First-principles data

Task: estimate the r2SCAN+U result for PbGa2UI8 [P2/m].
Answer: sizes of spin moments (with spin-orbit coupling, U) 2.01 μB

Task: estimate the r2SCAN result for hexagonal barium osmium nitride (Ba₃OsN₃) [P6₃/m, #176].
Answer: sizes of spin moments (with spin-orbit coupling, Os) 0.49 μB and sizes of spin moments (with spin-orbit coupling, N) 0.16 μB